Calculated properties

According to HSEsol, a slab cut parallel to the (110) plane of LaCN2F (thickness ≈ 13 Å, indices referred to the ordered cell, H substituted for the outermost F) has an ionization energy of 5.96 eV.

At the r²SCAN level, CsSrBr3(11-20) (space group R-3, rhombohedral) (film thickness 8.1 Å) shows an ionization energy of 6.82 eV.

At the HSE level, LiAlSe2(110) (space group I-42d, tetragonal) (film thickness 8.3 Å) shows an ionization energy of 6.75 eV.

According to HSE, ZrMoO4(110) (space group I4_1/amd, tetragonal) (film thickness 7.0 Å) has an ionization energy of 4.70 eV.

At the GGA-PBEsol level, Ti2Ru3Sb2(11-20) (space group R3m, rhombohedral) (film thickness 10.9 Å) shows an ionization energy of 4.23 eV.

At the HSE12 level, the (100) surface of InAl2Sb3 (space group C2) (13.3 Å film) shows an ionization energy of 5.24 eV.

At the r²SCAN level, CuPdBiSe3(010) (space group P2_12_12_1, orthorhombic) (film thickness 11.9 Å) shows an ionization energy of 5.25 eV.

According to r2SCAN+SOC, half-Heusler TiIrAs(110) (film thickness 10.4 Å) has an ionization energy of 4.23 eV.

According to HISS, the (010) surface of Ca2ScOsO6 (space group P21/c) (5.6 Å film) (remark: not the ground state) has an ionization energy of 6.25 eV.

According to HSEsol, the (110) surface of cotunnite (PbCl2) (space group Pnma) (5.4 Å film) has an ionization energy of 7.52 eV.

According to AM05, a slab cut parallel to the (100) plane of Ca4GeS5 (thickness ≈ 9 Å, indices referred to the ordered cell, Cd substituted for the outermost Ca) has an ionization energy of 4.85 eV.

At the GGA-PBEsol level, In2B2As3Sb(010) (space group Cm, monoclinic) (film thickness 9.3 Å) shows an ionization energy of 4.67 eV.